Computed values

WBi$_{2}$O$_{6}$ (C2/c, No. 15) | r²SCAN | ρ: 8.68 g/cm³ | cohesive energy per atom: 5.07 eV per atom [lab value: WBi2O6 (Pca21): density = 9.5 g/cm³]
BaLiF$_{3}$ (Pm$\bar{3}$m, No. 221) | r²SCAN | ρ: 5.29 g/cm³ | decomposition energy (negative if stable): -18 meV/atom | cohesive energy per atom: 5.05 eV per atom [lab value: density = 5.237 g/cm³ (cubic, 293 K, X-ray density)]